First-principles data

[transition-state theory on optB88-vdW//r²SCAN+rVV10] clean (111) surface of platinum, MoCl5 adsorbed on a full inhibitor layer of butylphosphonic acid (bound by BuPO3H2 → PC4H10O3* + ½ H2; 4.8 per nm²), less one molecule per cell,, lateral cell area 1.67 nm², under 10 Pa of gas (remark: not checked against measurements; the reference layer relaxed to a lower form; with estimated vibrations): log10 of the equilibrium fractional coverage by the intact molecule, ignoring reactions (400 °C) = -1.7
[HSE06-D3(BJ)//r²SCAN+rVV10] amorphous Ta2O5 slab with a surface OH density of 4.7 nm⁻² after a single ligand exchange between (NtBu)2(NMe2)2Mo and O-H* giving O-Mo(NtBu)2(NMe2)* and Me2NH, reaction Mo(NtBu)2(NMe2)* + H2 → MoH(NtBu)2* + HNMe2, simulation cell cross-section 1.27 nm² (remark: not checked against measurements; one patch of a glass that a learned potential made; the reference surface relaxed to a lower form; the slab has a lower form): activation barrier (from the adsorbed state) = 1.10 eV, transition-state energy (relative to the separated reactants) = 1.02 eV, reaction energy (from the separated reactants to the adsorbed products) = -0.56 eV, reaction energy (from the separated reactants to the separated products) = 0.75 eV, desorption energy of the gaseous product = 1.30 eV
[optB88-vdW//r²SCAN+rVV10] bare TiN(100) surface, reaction ZnEt2 → ZnEt* + Et* (ZnEt2 = diethylzinc) at a full inhibitor layer of aniline (bound by aniline → C6H6N* + ½ H2; 4.5 per nm²), less one molecule per cell,, simulation cell cross-section 1.78 nm² (remark: not checked against measurements): transition-state energy (relative to the separated reactants) = -0.26 eV, shift of the transition-state energy by the inhibitor (inhibited less uninhibited surface, each at its best site) = -0.42 eV, reaction energy (from the separated reactants to the adsorbed products) = -0.66 eV
[transition-state theory on ωB97M-V//r²SCAN+rVV10] Si0.5Ge0.5(100)-2×1 surface with one hydrogen atom bonded to each end of every dimer, SiCl4 adsorbed, lateral cell area 1.22 nm², under 10 Pa of gas (remark: not checked against measurements; one random arrangement of the alloy): log10 of the equilibrium fractional coverage by the intact molecule, ignoring reactions (250 °C) = -8.3